First-principles data

1. Co(0001) (clean surface), surface Co atom (bonded to 9 Co, and to Ga of the adsorbate; level with the adsorbate-free surface's top heavy atom; one of 2 alike) beside intact adsorbed GaMe3, areal coverage of 1.19 per square nanometer: PBEsol ΔSCF on r2SCAN+rVV10 geometries (remark: its lab check passed, but had no case like this; at best metastable, as a reacted form is lower; about the mean of a spin-split line) ΔE_B(Co 2p3/2) relative to the substrate line -0.16 eV
2. bare CoSi₂(111) slab whose topmost trilayer is Si–Co–Si, surface Co atom (bonded to 7 Si, and to Cl of the adsorbate; 0.5 Å below the adsorbate-free surface's top heavy atom; one of 2 alike) beside intact adsorbed SnCl4, areal coverage of 0.91 per square nanometer: r2SCAN ΔSCF on r2SCAN+rVV10 geometries (remark: its lab check passed, but had no case like this; partly dissociated, with a bond stretched by over 18%; at best metastable, as a reacted form is lower) ΔE_B(Co 2p3/2) relative to the substrate line -0.30 eV, Co 2p3/2 core-level shift excluding final-state screening, relative to the same line of the substrate -0.13 eV, Co 2p3/2 XPS shift due to final-state effects, measured from the substrate's own peak -0.17 eV